First-principles data

## the gas-phase ligand exchange Al(CH3)2Cl + GeH4 → AlH(CH3)Cl + GeH3CH3
CCSD(T)//ωB97X-D3(BJ) results
remark: not checked against measurements; its basis overbinds saddles with such heavy atoms, so the barrier is probably too low
activation enthalpy at 298 K (from separated reactants, singlet path): 121.6 kJ/mol

## amorphous In-Ga-Zn oxide (In:Ga:Zn = 2:3:1), Ga atom (bonded to 4 O; 3.25 Å from the defect) at an O vacancy with one H 3.0 Å away (charge -1; as H on metal; the missing O was bonded to 2 Ga and 1 Zn; the metals nearest to the vacant site are Zn at 1.8 Å, In at 2.0 Å, In at 2.5 Å, Ga at 3.3 Å and Ga at 3.5 Å)
HSE06 on r²SCAN geometries results
remark: such values missed their lab check; a learned potential made the glass; metals trap two of the electrons, and in HSE06 such forms are almost never as stable as charge +1; includes a lasting rearrangement of the glass
quadrupole coupling C_Q of ⁷¹Ga: 20.6 MHz